BEEF-vdW on rescaled rev-vdW-DF2 geometries predicts that interstitial H in the subsurface of Co/Si-terminated CoSi2(110) (1.2 × 10¹⁴ H atoms/cm², most stable position down to a depth of 2.15 Å) (remark: the same calculation in rev-vdW-DF2 missed its lab check on pure metals) has a H solution energy relative to half a gas-phase H2 molecule (negative if exothermic) of 0.94 eV and an energy with respect to surface-adsorbed H of 1.05 eV.
r²SCAN+rVV10 gives a slab model of the tetragonal Hf0.5Zr0.5O2 (101) surface (P42/nmc, free-standing, 5 cation layers) (3.6 x 3.6 x 5.2 Å reference cell for hkl, interleaved Hf and Zr planes, uncovered surfaces) (remark: this method missed its lab check) a cation layer 1–2 spacing change vs. bulk (layer 1 at surface, avg. of both sides) of -1.8 % and a cation layer 2–3 spacing change vs. bulk (layer 1 at surface, avg. of both sides) of -0.3 %.
dielectric-dependent range-separated hybrid r²SCAN gives a vacancy of Sb in free-standing monolayer antimonene (buckled honeycomb) a ground-state charge for electron chemical potential at midgap of 0.00 e, an upper limit of the stable charge-state range of 1 e and a minimum stable charge state of -1 e.
LAK on r²SCAN geometries gives a Zn atom (bonded to 4 O; 3.50 Å from the defect) at an O vacancy holding one H (charge +1; as H on metal; the missing O was bonded to 1 In, 1 Ga and 1 Zn; nearest metals Zn at 1.9 Å, In at 2.1 Å, Ga at 2.7 Å, Zn at 3.4 Å and Zn at 3.4 Å) in low-density a-InGaZnO4 (ρ = 5.53 g/cm³) (remark: such values missed their lab check; a learned potential made the glass; includes a lasting rearrangement of the glass) a ⁶⁷Zn quadrupolar coupling constant C_Q of 31.7 MHz.
HSE06 + a hydrogenic model with r²SCAN's band mass gives Ta on Si's site in 3C-SiC [F-43m] (remark: spin-orbit coupling matters here, and is left out; less sure for a partly filled d or f shell) an E(+/0) - E_VBM of 2.19 eV and a donor ionization energy (+/0) of 0.04 eV.
rev-vdW-DF2 gives the reaction SiI3CH3* → SiI2CH3* + I* on Si-terminated tetragonal MoSi2(112) (remark: not checked against measurements) a ΔE of reaction with adsorbates at infinite separation of -1.47 eV.
r2SCAN gives interstitial H next to interstitial H in β-Ga2O3 [C2/m] (charge 0, Cs symmetry, local vibrational mode: the highest of 4, mainly a stretch of H-H) (remark: the structure may be metastable in r2SCAN) an anharmonic fundamental frequency in the independent-mode approximation of 4169 1/cm, an anharmonic wavenumber of the first overtone of 8113 1/cm, an anharmonic fundamental wavenumber with deuterium substituted for both hydrogen atoms of 2996 1/cm, a hydrogen-to-deuterium ratio of anharmonic vibrational wavenumbers of 1.391 and a relative frequency shift due to anharmonicity Δν_anh/ν_harm of -5.1 %.
rev-vdW-DF2//r²SCAN+rVV10 gives the reaction O-H* + B2H6 → O-B2H5* + H2 (first ligand exchange) on hydroxylated α-Al2O3 substrate, (0001) face, bridging OH site density 15.3 nm⁻² (1.37 nm² surface cell) (remark: not checked against measurements; other bonds change too) a reaction energy from separated reactants to separated products of 0.86 eV, an energy of reaction from isolated reactants to adsorbed products, before any product desorbs of 0.75 eV and a product desorption energy of 0.11 eV.
CCSD(T)//ωB97X-D3(BJ) gives dissociative electron capture by gaseous InCl(OH2) to form atomic chlorine and In(OH2)⁻ (a loose cluster of fragments) (remark: not checked against measurements) a 0 K thermochemical limit for the reaction of 4.08 eV.
PBE0-D3(BJ)/SMD//B3LYP-D4 with no outer waters predicts that the aqueous conversion of [B(C2H3O2)(OH)2] (trigonal planar, singlet, ligand bound by 1 carboxyl O) to [B(C2H3O2)(OH)2(H2O)] (tetrahedral, singlet, ligand bound by 1 carboxyl O) (balanced by liquid water; ligand, in any protonation state: acetate) (remark: not checked against measurements) has a ΔG⦵ at 25 °C of 26.7 kJ/mol.
ωB97M(2)//PBE0-D3(BJ) gives the gas-phase reaction SbH2(NEtMe) → SbH2(NHMe) + C2H4 (remark: not checked against measurements) a single-step barrier height in enthalpy at 298 K of 265.0 kJ/mol.
PBEsol + Boltzmann transport with electron-phonon scattering predicts that InNbS2 [P-6m2] (remark: the same calculation in r2SCAN missed its lab check) has an electron-phonon resistivity at 295 K along [100] of 54.7 micro-ohm cm, a ρc(295 K), phonon-limited of 50.3 micro-ohm cm, a phonon-limited ρ (295 K, from direction-averaged σ) of 53.2 micro-ohm cm and an electron mean free path λ at 295 K, from the ρλ product and the phonon-limited resistivity of 5.49 nm.
rev-vdW-DF2 predicts that NH* + O* → OH* + N* on Cu(111) (remark: not checked against measurements) has a ΔE of reaction with adsorbates at infinite separation of 0.68 eV.
optB88-vdW//r²SCAN+rVV10 gives the reaction Hf(NMe2)4 → Hf(NMe2)3* + NMe2* (Hf(NMe2)4 = tetrakis(dimethylamido)hafnium) at a full inhibitor layer of HCOOH (bound by HCOOH → CHO2* + ½ H2; 7.6 per nm²), less one molecule per cell, on clean (0001) surface of ruthenium (1.57 nm² supercell) (remark: not checked against measurements; the inhibitors move aside, over an unknown barrier) a saddle-point energy relative to the isolated reactants of 0.34 eV, a surface reaction barrier starting from the adsorbed state of 1.43 eV, a ΔE‡ shift of the TS level by the inhibitor (inhibited − uninhibited, best site on each) of 2.90 eV and a reaction energy from the separated reactants to the adsorbed products of -0.80 eV.
optB88-vdW on rev-vdW-DF2 geometries gives an ordered monolayer of the amine C12H27N (R-NH2 → RNH2*, R = dodecyl) on unfunctionalized TiN(100) (3.74 molecules per square nanometre, with 1 in the computational cell) (remark: not checked against measurements) an energy of reaction per attached molecule starting from the unfunctionalised substrate and the gas (negative if downhill) of -2.20 eV.
B2GP-PLYP-D3(BJ)//ωB97X-D3(BJ) gives the gas-phase dissociative electron attachment e⁻ + AlH(NEtMe) → AlH⁻ + NEtMe (remark: not checked against measurements) a 0 K thermochemical limit for the reaction of 2.39 eV.
r2SCAN gives interstitial H in amorphous In-Zn oxide (In:Zn = 1:5) (charge -1, with H bonded to Zn at 1.66 Å, Zn at 1.67 Å, and 2.29 Å from the nearest O) (remark: a learned potential made the glass; this method's wavenumbers just missed their lab check) a harmonic ν_max of H of 1620 1/cm and a QB(H) of -0.43 e.
HSE06 on r²SCAN geometries predicts that an In atom (bonded to 6 O at 2.17 to 2.34 Å) in non-crystalline In-Ga oxide of metal composition In:Ga = 3:1 (no defects, quench #2) (remark: such values missed their lab check, which had only other elements; a learned potential made the glass) has a ¹¹⁵In quadrupole coupling C_Q (eQV_zz/h) of -70 MHz.
CCSD(T)//PBE0-D3(BJ) gives the gas-phase reaction SbH2(tBu) → SbH + isobutane (remark: not checked against measurements) a ΔrH(298 K) of 64.5 kJ/mol.
harmonic transition-state theory on rev-vdW-DF2 gives the Langmuir–Hinshelwood step TiHF3* + H* → TiF3* + H2* on the Al-terminated (110) face of γ-TiAl (remark: this method missed its lab check on barriers; the saddle is only one stage's, and another may be higher; DFT didn't follow the whole path) a common logarithm of the rate constant of the forward reaction in s⁻¹ per site, at 200 °C and unit coverages of -0.7, a common logarithm of the rate constant of the forward reaction in s⁻¹ per site, at 300 °C and unit coverages of 1.8, a common logarithm of the rate constant of the forward reaction in s⁻¹ per site, at 400 °C and unit coverages of 3.6 and a log10 of the reverse reaction rate per site in s⁻¹ at unit coverages and 300 °C of 8.2.
r²SCAN+rVV10 predicts that wurtzite Al0.75Sc0.25N with La on 16.7% of the cation sites ((0001) film at -2% biaxial strain, one quasi-random Al28Sc12La8N48 cell) has an average Born effective charge of N perpendicular to the c axis of -2.98 e and a mean Born dynamical charge of N along [0001] or [001] (c axis) of -3.08 e.
ωB97X-D3(BJ) gives gaseous Nb(OMe)2⁺ (triplet, cation of: dimethoxoniobium) a Hirshfeld charge of the niobium atom of 1.13 e, a net Hirshfeld charge per methoxo group of -0.06 e, a net Hirshfeld spin population at the Nb site of 2.02 and a Hirshfeld spin population on each methoxy ligand of -0.01.
scalar-relativistic LDA predicts that the isolated neutral Be–Ir diatomic system (head-on approach along the lowest potential curve found, at the stated c.m. energy) (remark: not checked against measurements; lacks spin-orbit coupling, which matters here) has a minimum internuclear distance at a collision energy of 1 eV of 1.388 angstrom, a minimum internuclear distance at a collision energy of 3 eV of 1.332 angstrom, a minimum internuclear distance at a collision energy of 10 eV of 1.203 angstrom, a minimum internuclear distance at a collision energy of 30 eV of 1.009 angstrom and a minimum internuclear distance at a collision energy of 100 eV of 0.784 angstrom.
r²SCAN with spin–orbit coupling gives HfCuSiAs [P4/nmm] (after r2SCAN structural relaxation) a ⟨vF⟩ of 7.36 ×10⁵ m/s.